At the PBE level, the thulium holmium nickel antimonide Tm4Ho8Ni5Sb [Immm] shows a formation energy from the elements of -0.42 eV per atom. According to r2SCAN, the scandium copper indium oxide ScCu3In2O6 [C2/m] (remark: doubtful: it includes the strain energy of another functional's geometry) has a formation energy from the elements of -1.76 eV per atom. According to r2SCAN, In4PAs2Sb [P3m1] (P3m1 order with 10% unlike pairs) has a formation energy from the elements of -0.31 eV per atom. At the MACE-MPA-0 (machine-learned potential) level, HfW2N3 [P-3m1] (remark: doubtful: it relaxed to a cell whose proportions differ from the given one's by over 8%) shows a formation energy from the elements of -0.57 eV per atom. According to PBE, RuCuAl2 [Cmmm] (remark: doubtful: it includes the strain energy of another functional's geometry) has a formation energy from the elements of -0.23 eV per atom. At the PBEsol level, HfLi4CO6 [C2] shows a formation energy from the elements of -2.23 eV per atom. At the PBE level, the barium lead zirconium oxide Ba4PbZr5O15 [P4/mmm] shows a formation energy from the elements of -3.15 eV per atom. According to SevenNet-l3i5 (machine-learned potential), zircon-type ScPO4 [I41/amd] has a formation energy from the elements of -2.90 eV per atom.